Computed values

According to r²SCAN, TaSbAs [C2/m, monoclinic] has a density of 10.13 g/cm³, an energy relative to the most stable decomposition products of 138 meV atom⁻¹, a cohesion energy of 4.74 eV atom⁻¹ and a DOS at the Fermi level of 0.05 per eV per atom.
At the r²SCAN level, Rb₆Hg₃Ge₄O₁₂ [P1, triclinic] shows a density of 5.45 g/cm³, an energy relative to the most stable decomposition products of 46 meV atom⁻¹ and a cohesion energy of 3.80 eV atom⁻¹.
According to r2SCAN+rVV10, Hf₄TiSi₃O₁₆ [Cm, monoclinic] has an average volume per atom of 11.1 Å3/atom.
According to PBE, YCoAl2 [Cmcm] has a net spin moment of 0.00 μB per atom.
At the r²SCAN level, SrGa₂Al₂ [I4/mmm, tetragonal] shows an average volume per atom of 20.9 Å3/atom.
At the r²SCAN level, Zr₃Mo₃SiP₂ [P6̄2m, hexagonal] shows an average volume per atom of 16.2 Å3/atom.
At the r2SCAN+rVV10 level, AgLaOS [P4/nmm, tetragonal] shows a lowest optical phonon frequency of 40 cm⁻¹, a max. Gamma-point phonon frequency (incl. LO/TO splitting) of 544 cm⁻¹ and a total width of the hyperbolic bands of 314 cm⁻¹.
According to r²SCAN, LaTc₂Si₂B [P4/mmm, tetragonal] has a density of 6.89 g/cm³, an energy relative to the most stable decomposition products of -57 meV atom⁻¹, a cohesion energy of 6.01 eV atom⁻¹ and a DOS at the Fermi level of 0.30 per eV per atom.